When a N<sub>Te</sub> center in BaTe<sub>3</sub> in P-42<sub>1</sub>m (4e position (0.2, 0.7, 0.5), grown under conditions most conducive to this defect) is calculated with r²SCAN+rVV10 with HSE06 band edges, the formation energy E<sub>f</sub> of the defect with charge +1 for a Fermi level at the top of the valence band is 3.67 eV, the formation energy E<sub>f</sub> of the defect with charge 0 for a Fermi level at the top of the valence band is 3.88 eV and the formation energy E<sub>f</sub> of the defect with charge -1 for a Fermi level at the top of the valence band is 4.53 eV.
When a Li<sub>Zn</sub> center in Zn<sub>4</sub>CdTe<sub>4</sub>S in Imm2 (4d site at (0, 0.41, 0.05), at the chemical potential limit giving the lowest defect formation energy) is calculated with r²SCAN+rVV10 with HSE06 band edges, the formation energy E<sub>f</sub> of the defect with charge 0 for a Fermi level at the top of the valence band is 0.93 eV and the formation energy E<sub>f</sub> of the defect with charge -1 for a Fermi level at the top of the valence band is 0.98 eV.